amorphous 2:3:1 indium-gallium-zinc oxide, O atom (neighbours Ga at 1.87 Å (which has 4 O), In at 2.09 Å (4 O), In at 2.14 Å (5 O); 2.57 Å from the defect) at an O vacancy with one H 3.3 Å away (charge 0; as H on metal; the missing O was bonded to 2 In, 1 Ga and 1 Zn; the metals nearest to the vacant site are In at 1.9 Å, In at 2.0 Å, In at 2.6 Å, In at 2.8 Å and Ga at 3.4 Å)
functional: DFT-r2SCAN
remark: not checked against measurements; a learned potential made the glass; this form is never the stable one in HSE06
¹⁷O isotropic hyperfine coupling constant: -63.1 MHz
principal ¹⁷O hyperfine coupling constant of smallest magnitude: -48.9 MHz
intermediate-magnitude ¹⁷O A-tensor principal component: -49.1 MHz
principal value of A(¹⁷O) with the largest magnitude: -91.4 MHz